With HSE06, we obtain for GaAlB2N4 in R3m (biaxial ε∥ = +2%, (0001) plane) a theoretical band gap of 4.18 eV. Calculations on GeClBr in Pnma with HSE06 yield a theoretical band gap of 3.61 eV. Calculations on Ta2HfB6 in P6/mmm (using the Ta2NbB6 cell parameters) with HSE06 yield a theoretical band gap of 0.00 eV. With PBEsol+DMFT, we obtain for ScTi2Si2 in P4/mbm a theoretical band gap of 0.00 eV. Calculations on ordered AlSb0.75As0.25 in R-3m with HSE06 yield a theoretical band gap of 0.00 eV. Calculations on ScPt2Zn in I4/mmm (-1.5% uniaxial strain along [100]) with HISS yield a theoretical band gap of 0.00 eV. Calculations on Ta3W2Cu in P4/mmm with HISS yield a theoretical band gap of 0.00 eV. With TPSSh, we obtain for Ga2Al2N3P in Cmm2 (biaxial ε∥ = +1%, (001) plane) a theoretical band gap of 0.75 eV. With HISS, we obtain for RbAu2PSe4 in I222 (at 1.5 GPa) a theoretical band gap of 2.05 eV. With B3LYP, we obtain for GaAl2P3 in Imm2 (uniaxially strained by +2% along [100]) a theoretical band gap of 2.79 eV. With DD-r2SCANH, we obtain for Li3AgBr4 in I-42m a theoretical band gap of 6.29 eV. Measurements on ZnO0.5S0.5 (alloy) find a band gap of 2.6 eV (film). With LDA, we obtain for Zn2OS in I-42d (biaxial ε∥ = -2.4%, (100) plane) a theoretical band gap of 1.10 eV. Calculations on Ru3IrNi2 in P3m1 with HSE06 yield a theoretical band gap of 0.00 eV. Calculations on B3NP2 in Imm2 (uniaxially strained by +1.5% along [010]) with PBEsol yield a theoretical band gap of 0.46 eV. With vdW-DF2, we obtain for Sr3ZnCuO5 in Imm2 a theoretical band gap of 0.00 eV. Calculations on HfSeTe in P3m1 (biaxial ε∥ = +2%, (0001) plane) with optB88-vdW yield a theoretical band gap of 0.18 eV. Calculations on SO2 in Ama2 with r2SCAN (remark: doubtful: it relaxed to a cell whose proportions differ from the given one's by over 8%) yield a theoretical band gap of 4.80 eV. With r2SCAN, we obtain for Zr2HfN in Immm a theoretical band gap of 0.00 eV. Calculations on Ca2BeN2 in I4/mmm (using the Sr2BeN2 cell parameters) with WC yield a theoretical band gap of 0.74 eV. In the lab, V (Im-3m) shows a band gap of 0 eV (a metal, no gap). With LDA (VWN), we obtain for body-centered cubic V a theoretical band gap of 0.00 eV. Calculations on KB3S5 in P1 (+1.2% uniaxial strain along [010]) with r2SCAN yield a theoretical band gap of 2.91 eV. With r2SCAN, we obtain for MgCd2Zn2S5 in Imm2 (biaxial ε∥ = -0.5%, (001) plane) a theoretical band gap of 2.18 eV. Calculations on Mg2ScAg in F-43m with HSE06 yield a theoretical band gap of 0.00 eV. With HSE06, we obtain for MgInAlO4 in R3m (uniaxially strained by +3% along [0001]) a theoretical band gap of 4.18 eV.